Computed values

GaBN2 (space group P3m1), -2% (0001) biaxial strain
functional: MVS
orientationally averaged effective hole mass (harmonic average): 0.729 m0